Simulation summary

Crystal, System, Method, Remark, Result
first transition state in the aqueous cleavage of the Si-C bond of Si(OH)3-CH3 (a cluster model of a low-k organosilicate) by HF2⁻, "3 further explicit waters, etchant at 1 mol/L, associative path; at this point: Si-F forms", ωB97M-V/SMD//B3LYP-D4, -, Si-C WBO (bond to leaving group) 0.79; IAO charge on the central Si atom 1.81 e; IAO atomic charge on the departing C atom -0.93 e; forming-bond Si–F Wiberg index 0.19
first transition state in the aqueous cleavage of the Si-C bond of Si(OH)3-CH2CH2SiH3 (a cluster model of SiC or SiCO) by HF, "3 further explicit waters, etchant at 1 mol/L, associative path; at this point: Si-F forms and H transfer", ωB97M-V/SMD//B3LYP-D4, -, Si-C WBO (bond to leaving group) 0.75; IAO charge on the central Si atom 1.81 e; IAO atomic charge on the departing C atom -0.72 e; forming-bond Si–F Wiberg index 0.26
the second transition state in the aqueous cleavage of the Si-C bond of Si(OSiH3)3-CH3 (a cluster model of a low-k organosilicate) by NH2O⁻, "3 further explicit waters, etchant at 1 mol/L, associative path; at this point: Si-O forms", ωB97M-V/SMD//B3LYP-D4, -, Si-C WBO (bond to leaving group) 0.72; IAO charge on the central Si atom 1.72 e; IAO atomic charge on the departing C atom -0.91 e; forming-bond Si–O Wiberg index 0.19
"second transition state in the aqueous cleavage of the Si-C bond of Si(OH)3-C≡CH (a cluster model of a low-k film, as made or after a plasma) by HF", "3 further explicit waters, etchant at 1 mol/L, associative path; at this point: Si-C breaks and 2 H transfers", ωB97M-V/SMD//B3LYP-D4, -, Si-C WBO (bond to leaving group) 0.18; IAO charge on the central Si atom 1.95 e; IAO atomic charge on the departing C atom -0.58 e
transition state in the aqueous cleavage of the Si-C bond of Si(CH2SiH3)F2-CH2SiH3 (a cluster model of SiC or SiCO) by water, "3 further explicit waters, in pure water, direct path with no adduct; at this point: Si-O forms, Si-C breaks and 4 H transfers", ωB97M-V/SMD//B3LYP-D4, -, Si-C WBO (bond to leaving group) 0.36; IAO charge on the central Si atom 1.84 e; IAO atomic charge on the departing C atom -1.13 e; forming-bond Si–O Wiberg index 0.69
first transition state in the aqueous cleavage of the Si-C bond of SiF3-CH3 (a cluster model of a low-k organosilicate) by acid hydrolysis with H3O⁺, "6 further explicit waters, etchant at 1 mol/L, associative path; at this point: Si-O forms and H transfer", ωB97M-V/SMD//B3LYP-D4, -, Si-C WBO (bond to leaving group) 0.81; IAO charge on the central Si atom 1.93 e; IAO atomic charge on the departing C atom -0.94 e; forming-bond Si–O Wiberg index 0.39
first transition state in the aqueous oxidation of the Si-C bond of Si(OH)3-CH2SiH3 (a cluster model of SiC or SiCO) by H2SO5, "3 further explicit waters, etchant at 1 mol/L, its parts already together, multistep oxidation; at this point: Si-O forms and 2 H transfers", ωB97M-V/SMD//B3LYP-D4, -, Si-C WBO (bond to leaving group) 0.80; IAO charge on the central Si atom 1.81 e; IAO atomic charge on the departing C atom -1.12 e; forming-bond Si–O Wiberg index 0.18
first transition state (TS1) along the pathway by which HF breaks the Si–C bond of Si(NH2)3-CH2SiH3 (a cluster representing SiCN) in water, "3 further explicit waters, etchant at 1 mol/L, associative path; at this point: Si-F forms", ωB97M-V/SMD//B3LYP-D4, -, Si-C WBO (bond to leaving group) 0.78; IAO charge on the central Si atom 1.67 e; IAO atomic charge on the departing C atom -1.11 e; forming-bond Si–F Wiberg index 0.16
first transition state in the aqueous cleavage of the Si-C bond of Si(OH)3-CH3 (a cluster model of a low-k organosilicate) by two HF, "3 further explicit waters, etchant at 1 mol/L, its parts already together, associative path; at this point: Si-F forms", ωB97M-V/SMD//B3LYP-D4, -, Si-C WBO (bond to leaving group) 0.81; IAO charge on the central Si atom 1.82 e; IAO atomic charge on the departing C atom -0.93 e; forming-bond Si–F Wiberg index 0.21
first transition state in the aqueous cleavage of the Si-C bond of Si(OH)3-CH2SiH3 (a cluster model of SiC or SiCO) by F⁻, "1 further explicit water, etchant at 1 mol/L, associative path; at this point: Si-F forms", ωB97M-V/SMD//B3LYP-D4, -, Si-C WBO (bond to leaving group) 0.75; IAO charge on the central Si atom 1.82 e; IAO atomic charge on the departing C atom -1.12 e; forming-bond Si–F Wiberg index 0.21
first transition state in the aqueous cleavage of the Si-C bond of Si(CH3)2(OH)-CH3 (a cluster model of a low-k organosilicate) by HF, "3 further explicit waters, etchant at 1 mol/L, dissociative path; at this point: Si-C breaks and H transfer", ωB97M-V/SMD//B3LYP-D4, -, Si-C WBO (bond to leaving group) 0.43; IAO charge on the central Si atom 1.67 e; IAO atomic charge on the departing C atom -0.88 e
second transition state in the aqueous cleavage of the Si-C bond of Si(CH3)3-CH3 (a cluster model of a low-k organosilicate) by HF, "3 further explicit waters, etchant at 1 mol/L, direct path with no adduct; at this point: Si-F forms and Si-C breaks", ωB97M-V/SMD//B3LYP-D4, -, Si-C WBO (bond to leaving group) 0.12; IAO charge on the central Si atom 1.57 e; IAO atomic charge on the departing C atom -0.63 e; forming-bond Si–F Wiberg index 0.05
first intermediate in the aqueous cleavage of the Si-C bond of SiF3-CH3 (a cluster model of a low-k organosilicate) by acid hydrolysis with H3O⁺, "3 further explicit waters, etchant at 1 mol/L, associative path; at this point: adduct", ωB97M-V/SMD//B3LYP-D4, -, Si-C WBO (bond to leaving group) 0.79; IAO charge on the central Si atom 1.93 e; IAO atomic charge on the departing C atom -0.94 e; Wiberg bond order of the new Si–O bond 0.64
"the intermediate in the aqueous cleavage of the Si-C bond of Si(OH)3-CH=CH2 (a cluster model of a low-k film, as made or after a plasma) by HF2⁻", "3 further explicit waters, etchant at 1 mol/L, associative path; at this point: adduct", ωB97M-V/SMD//B3LYP-D4, -, Si-C WBO (bond to leaving group) 0.75; IAO charge on the central Si atom 1.79 e; IAO atomic charge on the departing C atom -0.59 e; Wiberg bond order of the new Si–F bond 0.44
the first transition state in the aqueous cleavage of the Si-C bond of Si(CH2SiH3)2(OH)-CH2SiH3 (a cluster model of SiC or SiCO) by HF2⁻, "3 further explicit waters, etchant at 1 mol/L, associative path; at this point: Si-F forms", ωB97M-V/SMD//B3LYP-D4, -, Si-C WBO (bond to leaving group) 0.81; IAO charge on the central Si atom 1.55 e; IAO atomic charge on the departing C atom -1.08 e; forming-bond Si–F Wiberg index 0.11
the transition state in the aqueous cleavage of the Si-C bond of Si(OSiH3)3-CH3 (a cluster model of a low-k organosilicate) by HF, "3 further explicit waters, etchant at 1 mol/L, direct path with no adduct; at this point: Si-F forms, Si-C breaks and 4 H transfers", ωB97M-V/SMD//B3LYP-D4, -, Si-C WBO (bond to leaving group) 0.46; IAO charge on the central Si atom 1.85 e; IAO atomic charge on the departing C atom -0.87 e; forming-bond Si–F Wiberg index 0.46
second transition state in the aqueous cleavage of the Si-C bond of Si(OH)3-CH2SiH3 (a cluster model of SiC or SiCO) by F⁻, "no further explicit waters, etchant at 1 mol/L, associative path; at this point: Si-C breaks and H transfer", ωB97M-V/SMD//B3LYP-D4, -, Si-C WBO (bond to leaving group) 0.12; IAO charge on the central Si atom 1.96 e; IAO atomic charge on the departing C atom -1.24 e
"first intermediate (IM1) of the aqueous Si(NH2)3-CH2SiH3 + HF reaction (Si–C cleavage, SiCN cluster model)", "3 further explicit waters, etchant at 1 mol/L, associative path; at this point: adduct", ωB97M-V/SMD//B3LYP-D4, -, Si-C WBO (bond to leaving group) 0.75; IAO charge on the central Si atom 1.71 e; IAO atomic charge on the departing C atom -1.11 e; Wiberg bond order of the new Si–F bond 0.46
Si(CH3)3–CH3 in an aqueous environment, prior to attack on the bond marked by the dash, ωB97M-V/SMD//B3LYP-D4, -, Si-C WBO (bond to leaving group) 0.85; IAO charge on the central Si atom 1.43 e; IAO atomic charge on the departing C atom -0.89 e; HOMO eigenvalue -10.368 eV; E(LUMO) (may correspond to a diffuse state) 1.235 eV
second transition state in the aqueous oxidation of the Si-C bond of Si(OSiH3)3-CH3 (a cluster model of a low-k organosilicate) by H2O2, "3 further explicit waters, etchant at 1 mol/L, multistep oxidation; at this point: C-O forms, Si-C breaks and O-O breaks", ωB97M-V/SMD//B3LYP-D4, "probably too high, as this functional overestimates saddles with a long O-O bond", Si-C WBO (bond to leaving group) 0.56; IAO charge on the central Si atom 1.80 e; IAO atomic charge on the departing C atom -0.79 e
the second transition state in the aqueous cleavage of the Si-C bond of Si(OSiH3)3-CH3 (a cluster model of a low-k organosilicate) by HF2⁻, "3 further explicit waters, etchant at 1 mol/L, associative path; at this point: Si-C breaks and H transfer", ωB97M-V/SMD//B3LYP-D4, -, Si-C WBO (bond to leaving group) 0.43; IAO charge on the central Si atom 1.86 e; IAO atomic charge on the departing C atom -0.85 e
first transition state in the aqueous cleavage of the Si-C bond of SiF3-CH3 (a cluster model of a low-k organosilicate) by two HF, "3 further explicit waters, etchant at 1 mol/L, its parts already together, associative path; at this point: Si-F forms and H transfer", ωB97M-V/SMD//B3LYP-D4, -, Si-C WBO (bond to leaving group) 0.83; IAO charge on the central Si atom 1.98 e; IAO atomic charge on the departing C atom -0.94 e; forming-bond Si–F Wiberg index 0.17
third transition state in the aqueous cleavage of the Si-C bond of SiF3-CH2SiH3 (a cluster model of SiC or SiCO) by F⁻, "3 further explicit waters, etchant at 1 mol/L, associative path; at this point: Si-C breaks and H transfer", ωB97M-V/SMD//B3LYP-D4, -, Si-C WBO (bond to leaving group) 0.34; IAO charge on the central Si atom 1.98 e; IAO atomic charge on the departing C atom -1.11 e
the first intermediate in the aqueous cleavage of the Si-C bond of SiF3-CH3 (a cluster model of a low-k organosilicate) by NH2O⁻, "3 further explicit waters, etchant at 1 mol/L, associative path; at this point: adduct", ωB97M-V/SMD//B3LYP-D4, -, Si-C WBO (bond to leaving group) 0.77; IAO charge on the central Si atom 1.90 e; IAO atomic charge on the departing C atom -0.94 e; Wiberg bond order of the new Si–O bond 0.73